Crystal & Symmetry & Method & Remark & Result \\
\hline
Y4HfZrZn6 & C2/m, No. 12 & vdW-DF-cx & - & heat of formation -0.23 eV atom⁻¹ \\
Fr2LuInI6 & Fm-3m, No. 225 & LDA+SOC & - & volume 44.6 Å³ per atom \\
PbCaF4 & I41/amd, No. 141 & PET-MAD-S 1.6 (machine-learned potential) & without LO-TO splitting & highest optical phonon frequency at Γ 353 1/cm \\
Zr3TiV4Ge4 & I4mm, No. 107 & PET-MAD-S 1.6 (machine-learned potential) & - & volume 16.5 Å³ per atom \\